Simulation summary

| Formula | Symmetry | Functional | Result |
|---|---|---|---|
| MnFeNb4O12 | P21 | r2SCAN+U | B/G 2.54; longitudinal sound velocity 6.59 km/s; vt 3.35 km/s; Debye velocity 3.75 km/s; Debye temperature 493 K; minimum phonon thermal conductivity 1.4 W/(m·K) |
| tetragonal Sr4BiAs2 | I-42d, tetragonal | r2SCAN+rVV10 | lightness (L*) 58; a* coordinate in CIELAB color space -4; b* value -15; metric chroma C*ab 16 |